{"compound": "TiSi₂(010) (Cmcm)/Ge₂As₂Te₅(0001) stack, lattice match 2", "method": "r2SCAN+rVV10", "remark": "this method failed a lab check: work of separation", "ideal work of separation [J/m2]": 1.25}
{"compound": "Fm-3m Al(100) on I4/mmm K2MgH4(001)", "method": "r2SCAN+rVV10", "remark": "this method failed a lab check: work of separation", "ideal work of separation [J/m2]": 0.283}
{"compound": "Hf₃Al₃C₅(0001)/WC(10-10) stack, lattice match 3", "method": "r2SCAN+rVV10", "ideal work of separation [J/m2]": 3.99, "minimum interfacial distance [Å]": 1.99, "work function of Hf₃Al₃C₅ minus that of WC [eV]": -2.59}
{"compound": "TiN(100)/SrNiF₆(11-20) stack", "method": "r2SCAN+rVV10", "remark": "this method failed a lab check: work of separation", "ideal work of separation [J/m2]": 3.83}
{"compound": "PtGe₂(110)/HoHg(110) stack", "method": "r2SCAN+rVV10", "ideal work of separation [J/m2]": 2.00, "minimum interfacial distance [Å]": 2.74, "work function of PtGe₂ minus that of HoHg [eV]": 0.655}
{"compound": "Si₃Ge(112) [diamond structure (110)]/SnTe(110) stack", "method": "r2SCAN+rVV10", "ideal work of separation [J/m2]": 1.21, "minimum interfacial distance [Å]": 2.57, "interface dipole [eV]": 0.432}
{"compound": "RbTmS₂(0001)/trigonal La₂O₃(0001) stack", "method": "r2SCAN+rVV10", "ideal work of separation [J/m2]": 0.202, "minimum interfacial distance [Å]": 3.54, "interface dipole [eV]": -0.359}
{"compound": "Ag(100)/cubic SrZrO₃(100) stack", "method": "r2SCAN+rVV10", "remark": "this method failed a lab check: work of separation", "ideal work of separation [J/m2]": 1.08}
{"compound": "TbMg(110)/BeSe(110) stack", "method": "r2SCAN+rVV10", "remark": "this method failed a lab check: work of separation", "ideal work of separation [J/m2]": 1.53}
{"compound": "I4/mmm Ca4Sb2O(001) on Fm-3m CaO(100)", "method": "r2SCAN+rVV10", "ideal work of separation [J/m2]": 0.804, "minimum interfacial distance [Å]": 2.37, "interface dipole [eV]": 1.58}
{"compound": "PrBr₃(10-10)/TlSbTe₂(01-12) stack, lattice match 2", "method": "r2SCAN+rVV10", "ideal work of separation [J/m2]": 0.423, "minimum interfacial distance [Å]": 3.41, "interface dipole [eV]": 0.386}
{"compound": "BaO₂H₂(10-1)/CaMg₂Sb₂(0001) stack", "method": "r2SCAN+rVV10", "ideal work of separation [J/m2]": 1.05, "minimum interfacial distance [Å]": 1.99, "interface dipole [eV]": -2.30}
{"compound": "InSb(110)/SnSe(100) (Pnma) stack, lattice match 2", "method": "r2SCAN+rVV10", "ideal work of separation [J/m2]": 0.271, "minimum interfacial distance [Å]": 3.11, "interface dipole [eV]": -0.113}
{"compound": "Au(111)/AlF₃(01-12) stack", "method": "r2SCAN+rVV10", "remark": "this method failed a lab check: work of separation", "ideal work of separation [J/m2]": 0.298}
{"compound": "CaCd₂P₂(0001)/rhombohedral Al₂O₃(0001) stack", "method": "r2SCAN+rVV10", "ideal work of separation [J/m2]": 1.24, "minimum interfacial distance [Å]": 2.30, "interface dipole [eV]": -0.862}
{"compound": "As₂Te₃(100)/Ba₂CaWO₆(101) stack", "method": "r2SCAN+rVV10", "ideal work of separation [J/m2]": 0.451, "minimum interfacial distance [Å]": 2.64, "interface dipole [eV]": 1.55}
{"compound": "Pd₂Ge(10-10)/triclinic HfZrO₄(101) [baddeleyite (-101)] stack", "method": "r2SCAN+rVV10", "remark": "this method failed a lab check: work of separation", "ideal work of separation [J/m2]": 1.30}
{"compound": "Fm-3m CeO2(110) on R-3m Sr3V2O8(01-12)", "method": "r2SCAN+rVV10", "ideal work of separation [J/m2]": 1.29, "minimum interfacial distance [Å]": 2.29, "interface dipole [eV]": -0.235}
{"compound": "Fm-3m Fe3Si(111) on I4/mmm Pa(101)", "method": "r2SCAN+rVV10", "ideal work of separation [J/m2]": 4.21, "minimum interfacial distance [Å]": 2.21, "work function of Fe₃Si minus that of Pa [eV]": 0.279}
{"compound": "F-43m ScAuSn(110) on I-42d AgAlTe2(101)", "method": "r2SCAN+rVV10", "ideal work of separation [J/m2]": 1.20, "minimum interfacial distance [Å]": 2.69, "interface dipole [eV]": -0.175}
{"compound": "Fm-3m TiC(100) on I4/mmm Sr4As2O(001)", "method": "r2SCAN+rVV10", "remark": "this method failed a lab check: work of separation", "ideal work of separation [J/m2]": 0.742}
{"compound": "bilayer CoNiSe4", "method": "r2SCAN+rVV10", "remark": "this method failed a lab check: work of separation", "W_sep [J/m2]": 0.653}
{"compound": "Ru₅Si₃(010)/MgSiAs₂(110) stack", "method": "r2SCAN+rVV10", "remark": "this method failed a lab check: work of separation", "ideal work of separation [J/m2]": 2.67}
{"compound": "I41/amd WB(001) on P63/mmc Zn(0001), fit 2", "method": "r2SCAN+rVV10", "ideal work of separation [J/m2]": 2.37, "minimum interfacial distance [Å]": 2.30, "work function of WB minus that of Zn [eV]": 0.496}
{"compound": "Pt(110)/LaRhO₃(100) stack", "method": "r2SCAN+rVV10", "remark": "this method failed a lab check: work of separation", "ideal work of separation [J/m2]": 2.57}
{"compound": "P63mc Ru7B3(0001) on P63/mmc AuSn(0001)", "method": "r2SCAN+rVV10", "ideal work of separation [J/m2]": 3.26, "minimum interfacial distance [Å]": 2.66, "work function of Ru₇B₃ minus that of AuSn [eV]": 0.0312}
{"compound": "TiSi₂(001) (Cmcm)/BAsO₄(100) stack", "method": "r2SCAN+rVV10", "remark": "this method failed a lab check: work of separation", "ideal work of separation [J/m2]": 1.55}
{"compound": "LiC(101)/SnO₂(100) stack", "method": "r2SCAN+rVV10", "ideal work of separation [J/m2]": 0.942, "minimum interfacial distance [Å]": 1.81, "interface dipole [eV]": -2.42}
{"compound": "In(101)/NiSi₂(111) stack", "method": "r2SCAN+rVV10", "ideal work of separation [J/m2]": 1.41, "minimum interfacial distance [Å]": 2.68, "work function of In minus that of NiSi₂ [eV]": -0.620}
{"compound": "Lu₂Ti₂O₇(110)/RbI(110) stack, lattice match 2", "method": "r2SCAN+rVV10", "ideal work of separation [J/m2]": 0.472, "minimum interfacial distance [Å]": 2.81, "interface dipole [eV]": 0.0831}
{"compound": "IrO₂(110)/TiO₂(100) (P4₂/mnm) stack, lattice match 3", "method": "r2SCAN+rVV10", "remark": "this method failed a lab check: work of separation", "ideal work of separation [J/m2]": 1.34}
{"compound": "LiAlSi(110)/BaSnO₃(110) stack", "method": "r2SCAN+rVV10", "ideal work of separation [J/m2]": 2.03, "minimum interfacial distance [Å]": 1.82, "interface dipole [eV]": -0.413}